(01-15) rhombohedral Ba2La2CoTe2O12 surface in R-3, O (out of TeO3) termination above LaO2, Ba, O, TeO2 (out of TeO3), Co, TeO3, O, Ba, LaO2, LaO2, Ba, O, TeO3 and Co by r²SCAN+U => local moment on the cobalt atoms nearest the surface 2.46 μB
In2V2O7 in Cm by r²SCAN+U => formation energy relative to the convex hull 26 meV/atom, ρ 5.02 g/cm^3
Ba4Nb2O9 in P63/m, (10-10) surface, ending in 2 Ba (out of Ba2Nb2) over 2 O, O, O, 2 Nb (out of Ba2Nb2) and 2 O by r2SCAN => position of filled surface states above the valence band edge 0.40 eV, mean of the two principal surface stresses (tension positive) 0.7 N/m
tetragonal Cu2MgGeTe4 in I-42m, Zn replacing Cu (Zn_Cu) by HSE06 => E(+/0) - E_VBM 0.85 eV, E_CBM - E(+/0) 0.03 eV
monoclinic YMo2SbO9 in C2/c, Cr replacing Mo (Cr_Mo), 8f site at (0.25, 0.19, 0.7) by DD-RSH-CAM => E(0/−) - E_VBM 2.25 eV, E_CBM - E(0/−) 3.21 eV, E(−/2−) - E_VBM 3.07 eV, E_CBM - E(−/2−) 2.38 eV
TlYI4 in C2/m by r²SCAN+rVV10 => mean atomic volume 42.9 Å³ per atom
stibnite Sb2S3 by r²SCAN+rVV10 with HSE06 band edges => p-type doping limit above the VBM 0.29 eV, n-type doping limit (E_CBM − EF) 0.51 eV
cubic Cd8Te7Se in F-43m, Se antisite on the Cd site (Se_Cd), 16e (0.13, 0.13, 0.13) by DD-RSH-CAM (remark: further charges may be stable) => luminescence band width at 300 K for capture of an electron by the defect with charge +1 0.39 eV